DFT results

- fcc Cu Σ9 (771)/(-5-57) [1-10] asymmetric tilt GB: PBEsol (remark: the same calculation in r2SCAN missed its lab check; a lower structure may exist; may depend on the cell's size) γGB 0.855 J/m2
- amorphous InGaZnO4 quenched at 3 K/ps, Ga atom (bonded to 5 O; 3.75 Å from the defect) at an O vacancy (charge 0; the missing O was bonded to 2 Ga and 2 Zn; nearest metals Ga at 1.5 Å, Zn at 1.8 Å, Zn at 1.9 Å, Ga at 2.4 Å and Zn at 3.5 Å): r2SCAN (remark: not checked against measurements; a learned potential made the glass; with the core hole its sign may differ) Ga 1s BE shift (initial state only) vs. mean Ga BE of the defect-free film 0.06 eV, initial-state Ga 1s core-level binding energy shift relative to the same atom in the defect-free structure 0.09 eV
- CH3C(CH)C(CH2)CH3* dissociation to CH3C(C)C(CH2)CH3* + H* over the Ru/Si-terminated CsCl-type RuSi(110) slab: harmonic transition-state theory on RPBE//rev-vdW-DF2 log₁₀ of the forward rate constant kf (s⁻¹) at 200 °C 8.5, log₁₀ of the forward rate constant kf (s⁻¹) at 300 °C 9.6, log₁₀ of the forward rate constant kf (s⁻¹) at 400 °C 10.3, log₁₀(k_−1/s⁻¹), reverse step, per site with θ = 1 for each reacting adsorbate, T = 300 °C 10.3
- amorphous indium-zinc oxide (1:5 In:Zn), O atom (bonded to 5 Zn; 3.61 Å from the defect) at interstitial H (charge -1; as a hydroxyl; nearest metals In at 2.3 Å, Zn at 2.4 Å, Zn at 2.5 Å, Zn at 2.5 Å and Zn at 2.6 Å): r2SCAN (remark: such values missed their lab check; a learned potential made the glass; metals trap two of the electrons, and in HSE06 such forms are almost never as stable as charge +1; the sign means little, as η is near 1) electric quadrupole coupling constant C_Q of the O-17 nucleus -1.01 MHz, EFG tensor asymmetry 0.96
- m-HfO2, P_O center, O site surrounded by 4 Hf atoms averaging 2.20 Å away, m_tot(q = +5) = 0 μB, m_tot(q = +4) = 1 μB, q = +5 not in its ground-state configuration: HISS (remark: it has rearranged away from the named sites; one charge is never the lowest (negative U); an unsure charge correction; one vibration describes it poorly; such values missed their lab check) Huang–Rhys factor S for relaxation in charge state +5 from the geometry of charge state +4 35, effective harmonic phonon energy of the q = +5 potential energy curve in the +5/+4 configuration coordinate diagram 65 meV, Huang–Rhys factor S for relaxation in charge state +4 from the geometry of charge state +5 76, effective harmonic phonon energy of the q = +4 potential energy curve in the +5/+4 configuration coordinate diagram 31 meV, 0 K emission peak width (FWHM) for capture of a CBM electron by the +5 charge state 0.39 eV
- Cl at the Σ9 (221)[1-10] symmetric tilt grain boundary in fcc Rh, substituting for Rh, 4.62 solute atoms per nm²: r2SCAN + Landauer transport (remark: this method missed its lab check on pure metals' clean boundaries; the solute changed the boundary's structure; may not be converged) increase in resistance-area product over the clean boundary 0.13 fΩ m², resistance–area product (RA) 0.535 fΩ m², mean electron reflection probability 54.7 %, specific Landauer conductance (per unit area) 1.023 ×10¹⁵ S/m²
- reaction Ni(iPr-dad)2* + O* → Ni(CH3CH(CH3)NCHCHNC(CH3)CH3)(iPr-dad)* + OH* on Ni(111), iPr-dad: 1,4-diisopropyl-1,4-diazabutadiene: harmonic transition-state theory on RPBE//rev-vdW-DF2 log₁₀(k_−1/s⁻¹), reverse step, per site with θ = 1 for each reacting adsorbate, T = 300 °C -3.4
- an isolated pair of neutral Zn and Sb atoms, lowest electronic state found: scalar-relativistic r2SCAN energy gap between the two lowest electronic configurations found at 2.2 Å 0.19 eV, energy gap between the two lowest electronic configurations found at 2.4 Å 0.20 eV, energy gap between the two lowest electronic configurations found at 2.6 Å 0.52 eV
- a-SiO2 (4.1 OH/nm²), reaction Ru(tmm)(CO)3 → Ru(tmm)(CO)2* + CO (Ru(tmm)(CO)3 = tricarbonyl(trimethylenemethane)ruthenium) at a full inhibitor layer of (3-aminopropyl)triethoxysilane (bound by APTES + H* → SiC7H18NO2* + C2H6O; 1.4 per nm²), less one molecule per cell,, cell footprint 1.45 nm², gas pressure set to 10 Pa: transition-state theory on ωB97M-V//r2SCAN+rVV10 (remark: not checked against measurements; one patch of a glass that a learned potential made; the slab has a lower form; with estimated vibrations) common logarithm of the forward reaction rate coefficient (per second, from the adsorbed state) at 250 °C -4.5
- F_O in amorphous In-Ga-Zn-O (In:Ga:Zn = 3:1:1), site: O, original bonds: O–Ga 1.85 Å, O–Ga 1.95 Å, O–In 2.16 Å: r2SCAN (remark: a learned potential made the glass; not checked against measurements; one site in one model) energy of the oxygen vacancy filling reaction with half a molecule of F2 (defect charge 0 unfilled and +1 filled, Fermi level at the conduction band minimum, negative if favoured) -5.97 eV, energy of the oxygen vacancy filling reaction with half a molecule of F2 (defect charge +2 unfilled and +1 filled, Fermi level at the conduction band minimum, negative if favoured) -3.34 eV
- gaseous GaCl2(OCH2CF3), name: dichloro(2,2,2-trifluoroethoxo)gallium: binary-encounter-Bethe (BEB) theory on Hartree-Fock orbitals with an ωB97M-V threshold (remark: not checked against measurements) total electron-impact ionization cross section Q_ion(100 eV) 15.3 Å², total electron-impact ionization cross section Q_ion(200 eV) 13.2 Å², total electron-impact ionization cross section Q_ion(500 eV) 8.42 Å², total electron-impact ionization cross section Q_ion(1000 eV) 5.32 Å²
- BH3 adsorbed on Ru(0001) precovered with 2.5 acac per nm², 1.59 nm² cell, acac: acetylacetonate: rev-vdW-DF2 smallest bond length between B of the adsorbate and Ru of the surface 2.15 Å, smallest bond length between H of the adsorbate and Ru of the surface 1.87 Å, r_max(B–H), adsorbate-internal bonds 1.30 Å
- reaction Mo((CH3)3CN)2(N(CH3)2)2* → Mo((CH3)3CN)2(CH3NCH2)(N(CH3)2)* + H* on Mo(110) precovered with 3.4 N(CH3)2 per nm², in-plane cell area 1.75 nm²: harmonic transition-state theory on RPBE//rev-vdW-DF2 (remark: the layer rearranges into a higher form than its reference, and a lower one may exist; may be too fast, as any rise to the separated fragments isn't counted) log10 of the unblocked reaction probability per gas-surface encounter at 300 °C (no blocking by the layer) -72.3
- (2×1)-reconstructed Si(100) carrying one Cl on every dimer atom, etch step (*Si)GeCl3 → *SiCl + GeCl2(g) (GeCl2 leaving; once the site has reacted with 2 Cl2; Ge in place of the reacting Si atom), surface area of 1.18 nm² per cell: transition-state theory on HSE06-D3(BJ)//r2SCAN+rVV10 with a ωB97M-V cluster correction (remark: r2SCAN+rVV10 missed its lab check on barriers; includes the strain of a crowded layer) log10 of the rate coefficient in s⁻¹ for crossing the activation barrier from an intermediate, 25 °C 9.9, log10 of the rate coefficient in s⁻¹ for crossing the activation barrier from an intermediate, 250 °C 11.2, log10 of the rate coefficient in s⁻¹ for crossing the activation barrier from an intermediate, 600 °C 11.8
- hole-induced peroxide defect (self-trapped holes, net charge +2) in amorphous In-Ga-Zn oxide of atomic ratio In:Ga:Zn = 2:1:1, on atoms at most a few Å from an O site at the VB maximum, starting bond distances to Ga/Zn/In = 1.94/1.95/2.06 Å: HSE06 (relaxed in HSE06) (remark: a learned potential made the glass; not checked against measurements, and a related check on crystals missed; one site in one model) defect correlation energy U_eff -0.82 eV
- amorphous In-Ga-Zn-O (In:Ga:Zn = 1:1:4), O atom (bonded to 1 In and 3 Zn at 1.90 to 2.46 Å), quenched, defect-free, sample ID 1: r2SCAN (remark: such values missed their lab check; a learned potential made the glass) electric quadrupole coupling constant C_Q of the O-17 nucleus 2.38 MHz, EFG tensor asymmetry 0.55